Computed values

At the DFT (PBEsol) level, Pb2MgAs2 (C2/m) shows an a of 7.102 angstrom, a unit-cell parameter b of 4.113 angstrom, a lattice parameter c of 9.160 angstrom, a ρ of 7.568 g/cm3, an average nearest-neighbor distance of 2.820 angstrom and a mean bond length at the Pb site for 3-fold coordination of 2.839 angstrom.
At the HSE06 hybrid DFT level, Zn4Cd2S3Se3 (P3m1) shows an a of 4.017 angstrom, a lattice parameter c of 20.02 angstrom, a ρ of 4.863 g/cm3, an average nearest-neighbor distance of 2.438 angstrom, a smallest first-neighbour distance of zinc of 2.349 angstrom and a first-shell Zn bond distance (max.) of 2.470 angstrom.